Within DFT-r2SCAN, an ordered alloy with W on 1 of 16 Cu sites in Cu in Fm-3m, cubic (charge-neutral Cu15W supercell (Im-3m)) (remark: good to about 1 Å³) is found to have a volume difference from the pure host crystal per tungsten atom of 5.7 Å³.